Within a collision-limit estimate on r²SCAN-D4//PBE0-D3(BJ), the gas-phase reaction AlMe(OMe)2 → Al(OMe)2 + Me (remark: not checked against measurements) is found to have a log10 of the upper-bound first-order rate constant (s⁻¹) in the high-pressure limit at 200 °C of -18.1, a log10 of the upper-bound first-order rate constant (s⁻¹) in the high-pressure limit at 300 °C of -11.8 and a log10 of the upper-bound first-order rate constant (s⁻¹) in the high-pressure limit at 400 °C of -7.4.
the breakup of the free Si(CF₃)F⁻ ion into separated SiF and CF₃⁻ fragments was studied in ωB97M-V//ωB97X-D3(BJ) (remark: not checked against measurements), where its E_diss at 0 K equals 2.57 eV.
H₂S on clean Pd(111) (not dissociated, surface concentration 0.95E14 cm-2) was studied in RPBE, where its shortest S(adsorbate)-Pd(surface) bond length equals 2.36 angstrom.
Within harmonic transition-state theory on optB88-vdW//rev-vdW-DF2, the surface reaction Al(N(CH₃)₂)F₂(ads) → AlF₂(ads) + N(CH₃)₂(ads) on CoAl(110), Al/Co-terminated (remark: the same calculation in rev-vdW-DF2 missed its lab check on barriers) is found to have a log10 of the forward rate coefficient in s⁻¹ at 200 °C of 5.3, a log10 of the forward rate coefficient in s⁻¹ at 300 °C of 6.6, a log10 of the forward rate coefficient in s⁻¹ at 400 °C of 7.6, a log10(k_rev/s⁻¹) at 300 °C, per site at unit coverages of 9.0 and a log10 of the fraction of gas-phase collisions with the surface that lead to reaction at 300 °C of 0.0.